Simulation summary

Within r2SCAN-D4/SMD//B3LYP-D4, aq. ClO⁻ oxidation of SiHF₂-SiH₃ (Si-Si bond, Si cluster model) (stepwise oxidation mechanism, 3 additional explicit waters, etchant concentration 1 mol/L) (remark: this method missed its lab check) is found to have a Gibbs energy of the reactant complex relative to the separated reactants (25 °C) of 25.0 kJ/mol, a Gibbs energy of the first intermediate relative to the separated reactants (adduct, 25 °C) of 11.2 kJ/mol, a Gibbs energy of the second intermediate relative to the separated reactants (adduct, 25 °C) of -24.7 kJ/mol, a Gibbs energy of the third transition state relative to the separated reactants (Si-O forms, Si-Si breaks and O-Cl breaks, 25 °C) of -28.4 kJ/mol and a Gibbs energy of the product complex relative to the separated reactants (25 °C) of -501.5 kJ/mol.

Within PBE0-D3(BJ)/SMD//B3LYP-D4, Sn–O bond cleavage in Sn(OH)₃-OSn(OH)₃ (a cluster model of SnO₂) by HF in aqueous solution (6 additional explicit H₂O, etchant at 1 mol L⁻¹, path starting with binding of the new group at the metal center) (remark: this method missed its lab check; includes the metal's uptake of water; the metal may hold too few waters; forms with a further bridge, which can be much lower, were left out) is found to have a Gibbs energy of the reactant complex relative to the separated reactants (25 °C) of -95.6 kJ/mol, a Gibbs energy of the first transition state relative to the separated reactants (Sn-F forms and 2 H transfers, 25 °C) of -56.6 kJ/mol, a Gibbs energy of the first intermediate relative to the separated reactants (with the bond whole and a new group other than water on the metal, 25 °C) of -120.4 kJ/mol, a Gibbs energy of the second intermediate relative to the separated reactants (with the bond whole and a new group other than water on the metal, 25 °C) of -74.7 kJ/mol and a Gibbs energy of the product complex relative to the separated reactants (25 °C) of -97.5 kJ/mol.

Within ωB97M-V/C-PCM//B3LYP-D4, the Al-N bond cleavage of cluster Al(OH)₂(H₂O)-NHAl(OH)₂(H₂O) (modelling AlN) by aqueous oxalic acid (3 additional explicit H₂O, etchant at 1 mol L⁻¹, path starting with binding of the new group at the metal center) (remark: this method missed its lab check; includes the metal's uptake of water; the metal may hold too few waters; forms with a further bridge, which can be much lower, were left out) is found to have a Gibbs energy of the reactant complex relative to the separated reactants (25 °C) of -26.1 kJ/mol, a Gibbs energy of the first transition state relative to the separated reactants (Al-O forms, 25 °C) of -12.3 kJ/mol, a Gibbs energy of the first intermediate relative to the separated reactants (with the bond whole and a new group other than water on the metal, 25 °C) of -54.4 kJ/mol, a Gibbs energy of the second intermediate relative to the separated reactants (with the bond whole and a new group other than water on the metal, 25 °C) of -106.0 kJ/mol, a Gibbs energy of the third transition state relative to the separated reactants (Al-N breaks, 25 °C) of -35.7 kJ/mol and a Gibbs energy of the product complex relative to the separated reactants (25 °C) of -149.8 kJ/mol.

Within ωB97M-V/SMD//B3LYP-D4, the aqueous cleavage of the Ge-Ge bond of Ge(OGeH3)2(GeH3)-GeH3 (a cluster model of germanium under its native oxide) by F⁻ (microsolvated by 3 additional H2O, c(etchant) = 1 mol/L, direct path without an adduct) (remark: this method missed its lab check) is found to have a Gibbs energy of the reactant complex relative to the separated reactants (25 °C) of 35.3 kJ/mol, a Gibbs energy of the first intermediate relative to the separated reactants (with the bond broken and a new group on the center, 25 °C) of 98.8 kJ/mol, a Gibbs energy of the second intermediate relative to the separated reactants (with the bond broken and a new group on the center, 25 °C) of 108.1 kJ/mol, a Gibbs energy of the third transition state relative to the separated reactants (H transfer, 25 °C) of 117.9 kJ/mol and a Gibbs energy of the product complex relative to the separated reactants (25 °C) of 24.3 kJ/mol.

Within r2SCAN-D4/SMD//B3LYP-D4, the wet-etch step in which aqueous F⁻ together with NH₄⁺ breaks the Ge-Si bond of GeH₂(OH)-SiH₃ (cluster model for SiGe) (microsolvated by 3 additional H2O, c(preassociated etchant) = 1 mol/L, associative path) (remark: this method missed its lab check) is found to have a Gibbs energy of the reactant complex relative to the separated reactants (25 °C) of 20.0 kJ/mol, a Gibbs energy of the first intermediate relative to the separated reactants (adduct, 25 °C) of 29.9 kJ/mol, a Gibbs energy of the second intermediate relative to the separated reactants (with the bond broken and a new group on the center, 25 °C) of 129.1 kJ/mol, a Gibbs energy of the third transition state relative to the separated reactants (H transfer, 25 °C) of 121.8 kJ/mol and a Gibbs energy of the product complex relative to the separated reactants (25 °C) of 22.8 kJ/mol.

the wet chemical oxidation of the Si-Ge bond in SiGe (cluster model Si(GeH₃)(OH)₂-GeH₃) by aqueous H₂O₂ (with 1 more explicit water and 1 M etchant, oxidation over multiple steps) was studied in ωB97M-V/SMD//B3LYP-D4 (remark: this method missed its lab check), where its Gibbs energy of the reactant complex relative to the separated reactants (25 °C) equals 23.7 kJ/mol, its Gibbs energy of the first transition state relative to the separated reactants (Si-O forms and 2 H transfers, 25 °C) equals 105.4 kJ/mol, its Gibbs energy of the intermediate relative to the separated reactants (adduct, 25 °C) equals 72.4 kJ/mol, its Gibbs energy of the second transition state relative to the separated reactants (Ge-O forms, Si-Ge breaks, O-O breaks and H transfer, 25 °C) equals 87.9 kJ/mol and its Gibbs energy of the product complex relative to the separated reactants (25 °C) equals -456.5 kJ/mol.

Within ωB97M-V/SMD//B3LYP-D4, the Si(OH)₃-NH₂ + HF reaction in water (Si–N bond breaking, silicon nitride cluster model) (extra explicit waters: 4, etchant: 1 M, mechanism: associative) (remark: this method missed its lab check) is found to have a Gibbs energy of the reactant complex relative to the separated reactants (25 °C) of 2.4 kJ/mol, a Gibbs energy of the first transition state relative to the separated reactants (Si-F forms, 25 °C) of 10.1 kJ/mol, a Gibbs energy of the intermediate relative to the separated reactants (adduct, 25 °C) of -42.5 kJ/mol, a Gibbs energy of the second transition state relative to the separated reactants (Si-N breaks, 25 °C) of -26.8 kJ/mol and a Gibbs energy of the product complex relative to the separated reactants (25 °C) of -43.7 kJ/mol.

Within ωB97M-V/SMD//B3LYP-D4, the aqueous cleavage of the B-O bond of B(OH)2-OSi(OH)3 (a cluster model of borosilicate glass) by H3PO4 (4 further explicit waters, etchant at 1 mol/L, associative path) (remark: this method missed its lab check) is found to have a Gibbs energy of the reactant complex relative to the separated reactants (25 °C) of 14.8 kJ/mol, a Gibbs energy of the first transition state relative to the separated reactants (B-O forms, 25 °C) of 35.2 kJ/mol, a Gibbs energy of the first intermediate relative to the separated reactants (adduct, 25 °C) of 29.7 kJ/mol, a Gibbs energy of the second transition state relative to the separated reactants (H transfer, 25 °C) of 48.3 kJ/mol, a Gibbs energy of the second intermediate relative to the separated reactants (adduct, 25 °C) of 44.7 kJ/mol and a Gibbs energy of the third transition state relative to the separated reactants (B-O breaks, 25 °C) of 51.5 kJ/mol.